{"formula": "WSi2", "sg": "I4/mmm, #139", "case": "Fe_W, chemical-potential range limited by precipitation of the pure elements or by vacancies forming spontaneously, without other compounds as competing phases", "xc": "PBEsol on r2SCAN geometries", "remark": "not checked against measurements; may not be converged with the cell's size", "solution energy (W-rich, Fe from bulk Fe) [eV]": 0.97, "solution energy (Si-rich, Fe from bulk Fe) [eV]": -0.37}
{"formula": "TiC", "sg": "Fm-3m, #225", "case": "Hf_Ti", "xc": "optB86b-vdW on r2SCAN geometries", "remark": "not checked against measurements", "solution energy (against bulk Hf and bulk Ti) [eV]": 0.30}
{"formula": "ZrC", "sg": "Fm-3m", "case": "interstitial Mn", "xc": "DFT-r2SCAN", "remark": "not checked against measurements", "solution energy (against bulk Mn) [eV]": 5.63}
{"formula": "ZrSi2", "sg": "Cmcm, #63", "case": "Ir_Zr, chemical-potential range limited by precipitation of the pure elements or by vacancies forming spontaneously, without other compounds as competing phases", "xc": "DFT-r2SCAN", "remark": "not checked against measurements", "solution energy (Zr-rich, Ir from bulk Ir) [eV]": 2.06, "solution energy (Si-rich, Ir from bulk Ir) [eV]": 0.48}
{"formula": "TaSi2", "sg": "P6222, #180", "case": "C at a vacancy trap on the Si sublattice, C coordinated by 5 Si and 5 Ta, vacancy formation energy included, C from CH4 releasing H2, removed Si referenced to elemental Si", "xc": "DFT-r2SCAN", "remark": "not checked against measurements", "solution energy (without zero-point energy) [eV]": 4.76, "solution energy (with zero-point energy) [eV]": 4.13}
{"formula": "NbN", "sg": "P-6m2", "case": "interstitial Ga", "xc": "optB86b-vdW on r2SCAN geometries", "remark": "not checked against measurements", "solution energy (against bulk Ga) [eV]": 9.54}
{"formula": "RhSi", "sg": "Pnma", "case": "Zr on Si's site", "xc": "PBEsol on r2SCAN geometries", "remark": "not checked against measurements", "solution energy (against bulk Zr and bulk Si) [eV]": 1.75}
{"formula": "Re", "sg": "P63/mmc, #194", "case": "bound vacancy–fluorine pair, F coordination: 3 Re, incl. E_f(vacancy), F source: F2 gas", "xc": "r2SCAN+rVV10 on rescaled r2SCAN geometries", "remark": "not checked against measurements", "solution energy (without zero-point energy) [eV]": 1.51, "solution energy (with zero-point energy from r2SCAN) [eV]": 1.54}
{"formula": "an extra Co atom in hydrogenated amorphous carbon (a-C:H) with 36% H", "case": "charge +1, Fermi level at mid-gap, mean over cells' lowest sites", "xc": "DFT-r2SCAN", "remark": "not checked against measurements; the glass is a bond-switching model", "solution energy (against bulk Co) [eV]": 2.31, "solution energy (against a free Co atom) [eV]": -2.31}
{"formula": "CuAl2", "sg": "I4/mcm, #140", "case": "Re_Cu", "xc": "DFT-r2SCAN", "remark": "not checked against measurements", "solution energy (against bulk Re and bulk Cu) [eV]": 0.55}
{"formula": "amorphous TiSi2O6", "case": "one Ne atom, at one cell's lowest site, centred 3.12 Å from the nearest atom of the undisturbed glass, closest contact Ne to O 3.12 Å", "xc": "r2SCAN+rVV10", "remark": "not checked against measurements; a learned potential made the glass", "solution energy (from the free gas, negative if bound) [eV]": -0.15, "zero-point correction to the solution energy [eV]": 0.01}
{"formula": "NbSi2", "sg": "P6222", "case": "K on Si's site", "xc": "RPBE on r2SCAN geometries", "remark": "not checked against measurements", "solution energy (against bulk K and bulk Si) [eV]": 6.46}
{"formula": "Mo_i in amorphous Ge2As3Se5", "case": "+2 charge state, Fermi level at the middle of the gap, averaged over supercells using the most stable site in each", "xc": "HSE06 on r2SCAN geometries", "remark": "not checked against measurements; a learned potential made the glass; the guest binds to a flaw of the glass in some cells", "solution energy (against a free Mo atom) [eV]": -4.01}
{"formula": "IrO2", "sg": "P42/mnm, #136", "case": "Au_i", "xc": "optB86b-vdW on r2SCAN geometries", "remark": "not checked against measurements", "solution energy (against bulk Au) [eV]": 6.97}
{"formula": "NbAl3", "sg": "I4/mmm, #139", "case": "Re_Al, most stable of the symmetry-inequivalent sites, chemical-potential limits from the pure elements or the onset of spontaneous vacancies, other compounds neglected", "xc": "optB86b-vdW on r2SCAN geometries", "remark": "not checked against measurements", "solution energy (Nb-rich, Re from bulk Re) [eV]": 1.53, "solution energy (Al-rich, Re from bulk Re) [eV]": 2.09}
{"formula": "Al_i in amorphous La2Hf2O7", "case": "+1 charge state, Fermi level at the middle of the gap, averaged over supercells using the most stable site in each", "xc": "PBEsol on r2SCAN geometries", "remark": "not checked against measurements; a learned potential made the glass; charge or spin leaves the guest in some cells", "solution energy (against bulk Al) [eV]": -0.54, "solution energy (against a free Al atom) [eV]": -4.35}
{"formula": "an extra In atom in amorphous WO3", "case": "charge +3, Fermi level at mid-gap, mean over cells' lowest sites", "xc": "r2SCAN+rVV10 on r2SCAN geometries", "remark": "not checked against measurements; a learned potential made the glass; the glass settled further in some cells", "solution energy (against bulk In) [eV]": -5.10, "solution energy (against a free In atom) [eV]": -7.74}
{"formula": "Ta2N", "sg": "P-31m, #162", "case": "Pt_i", "xc": "RPBE on r2SCAN geometries", "remark": "not checked against measurements", "solution energy (against bulk Pt) [eV]": 5.42}
{"formula": "Nb dissolved interstitially in amorphous silicon nitride SiN:H with 20% H", "case": "+2 charge state, Fermi level at the middle of the gap, averaged over supercells using the most stable site in each", "xc": "DD-PBE0 on r2SCAN geometries", "remark": "not checked against measurements; the glass is a bond-switching model", "solution energy (against a free Nb atom) [eV]": -3.98}
{"formula": "ZrB2", "sg": "P6/mmm, #191", "case": "F at a vacancy trap on the Zr sublattice, F coordinated by 1 B, vacancy formation energy included, F from HF releasing H2, removed Zr referenced to elemental Zr", "xc": "RPBE on rescaled r2SCAN geometries", "remark": "not checked against measurements", "solution energy (without zero-point energy) [eV]": 7.77, "solution energy (with zero-point energy from r2SCAN) [eV]": 7.73}
{"formula": "ScAl", "sg": "Pm-3m, #221", "case": "W_Sc", "xc": "DFT-r2SCAN", "remark": "not checked against measurements", "solution energy (against bulk W and bulk Sc) [eV]": 2.39}
{"formula": "Mo2C", "sg": "Pbcn", "case": "Cl trapped at a vacancy of C, Cl next to 6 Mo, including the vacancy's formation, Cl taken from Cl2 gas, removed C referred to the pure element", "xc": "PBEsol on rescaled r2SCAN geometries", "remark": "not checked against measurements", "solution energy (without zero-point energy) [eV]": 4.21, "solution energy (with zero-point energy from r2SCAN) [eV]": 4.26}
{"formula": "amorphous phase of As2Se3", "case": "one N2 molecule, min.-energy site, 1 cell, d(center–nearest atom) = 2.76 Å in pristine glass, min. contact d(N···Se) = 3.13 Å", "xc": "PBE0-D3(BJ) on r2SCAN+rVV10 geometries", "remark": "not checked against measurements; a learned potential made the glass", "solution energy (from the free gas, negative if bound) [eV]": 0.01}
{"formula": "TiSi2", "sg": "Cmcm, #63", "case": "Fe_Ti, chemical-potential range limited by precipitation of the pure elements or by vacancies forming spontaneously, without other compounds as competing phases", "xc": "DFT-r2SCAN", "remark": "not checked against measurements", "solution energy (Ti-rich, Fe from bulk Fe) [eV]": 2.55, "solution energy (Si-rich, Fe from bulk Fe) [eV]": 1.14}